DFT results

| Crystal | Space group | System | Theory | Remark | Result |
|---|---|---|---|---|---|
| zinc-blende SiGe | F-43m | interstitial Si, an ordered alloy, charge +1, spin 1/2, about C1 symmetry, nucleus: Si with 1 Si at 2.34 Å and 3 Ge at 2.40 to 2.41 Å, 3.39 Å from the atom with the most spin | PBEsol on HSE06 geometries | this charge is never the stable one; sensitive to the k-mesh | local spin population from Voronoi analysis 0.021 electrons |
| Si-I | - | ruthenium interstitial (Ruᵢ), charge +1, spin 1/2, about D2d symmetry, nucleus: Si with 4 Si at 2.33 to 2.40 Å and 1 Ru at 2.44 Å, 2.44 Å from the atom with the most spin, mean of 4 alike | r²SCAN on HSE06 geometries | - | local spin population from Voronoi analysis 0.065 electrons |
| baddeleyite-type HfO₂ | - | iron-on-hafnium substitution (Fe_Hf), charge +1, spin 5/2, about C1 symmetry, nucleus: Fe with 6 O at 1.80 to 2.21 Å, part of the defect and with the most spin | r²SCAN on HSE06 geometries | - | local spin population from Voronoi analysis 3.490 electrons |
| 4H-SiC | - | manganese-on-silicon substitution (Mn_Si), 4H polytype, charge 0, spin 3/2, on the hexagonal site of Si, about C3v symmetry, nucleus: C with 4 Si at 1.88 to 1.89 Å, 4.77 Å from the atom with the most spin, mean of 3 alike | r²SCAN on HSE06 geometries | may be spin-contaminated | local spin population from Voronoi analysis 0.005 electrons |
| ordered Hf₀.₅Zr₀.₅O₂ | Pc | carbon-on-oxygen substitution (C_O), polar orthorhombic phase, Hf and Zr in alternate (001) planes, charge +3, spin 1/2, on the O site with 2 Hf and 2 Zr at a mean 2.19 Å, about C1 symmetry, nucleus: Hf with 6 O at 2.03 to 2.29 Å and 1 C at 2.26 Å, 2.26 Å from the atom with the most spin | HSE06 hybrid DFT | - | local spin population from Voronoi analysis 0.075 electrons; PAW-sphere s spin population of the atom 0.001 electrons; p contribution to the site's PAW-sphere spin magnetisation 0.006 electrons; d-orbital spin population in the atom's PAW sphere 0.065 electrons |
| Si2N2O | Cmc21 | Sn on Si's site, charge -1, spin 1/2, about C1 symmetry, nucleus: Si with 1 O at 1.64 Å and 3 N at 1.66 to 1.72 Å, 3.09 Å from the atom with the most spin | r²SCAN on HSE06 geometries | this charge is never the stable one | local spin population from Voronoi analysis 0.005 electrons |
| zinc-blende GaP | - | gallium self-interstitial (Gaᵢ), charge +2, spin 1/2, about Td symmetry, nucleus: P with 4 Ga at 2.34 to 2.37 Å, 5.96 Å from the atom with the most spin, mean of 12 alike | PBEsol on HSE06 geometries | - | local spin population from Voronoi analysis 0.010 electrons |
| α-quartz SiO₂ | P3₂21 | tin-vacancy pair (Sn_Si–Va_O), charge +1, spin 1/2, about C1 symmetry, nucleus: Sn with 3 O at 1.93 to 1.95 Å, part of the defect and with the most spin | PBEsol on HSE06 geometries | this charge is never the stable one | local spin population from Voronoi analysis 0.572 electrons |
| α-GaN | - | tin-vacancy pair (Sn_Ga–Va_Ga), charge -1, spin 1/2, about C1 symmetry, nucleus: Sn with 4 N at 1.96 to 2.11 Å, part of the defect, 4.63 Å from the atom with the most spin | r²SCAN on HSE06 geometries | - | local spin population from Voronoi analysis 0.000 electrons |
| β-Si₃N₄ | P6₃/m | magnesium-vacancy pair (Mg_Si–Va_N), charge -2, spin 1/2, on the N site with 3 Si at a mean 1.73 Å, about Cs symmetry, nucleus: Si with 3 N at 1.78 Å, with the most spin | DD-PBE0 on HSE06 geometries | - | local spin population from Voronoi analysis 0.297 electrons |
| diamond-cubic Ge | - | substitutional nitrogen atom (N_Ge), at the measured lattice, charge 0, spin 1/2, about C3v symmetry, nucleus: Ge with 4 Ge at 2.45 to 2.47 Å, 6.35 Å from the atom with the most spin, mean of 6 alike | r²SCAN on HSE06 geometries | probably depends on the cell's size; sensitive to the k-mesh | local spin population from Voronoi analysis 0.010 electrons |
| InGaZnO₄ | P2/m | nitrogen interstitial (Nᵢ), Ga and Zn ordered in rows, charge +2, spin 1/2, about Cs symmetry, nucleus: Ga with 5 O at 1.83 to 2.09 Å, 2.47 Å from the atom with the most spin | DD-PBE0 on HSE06 geometries | - | local spin population from Voronoi analysis -0.001 electrons |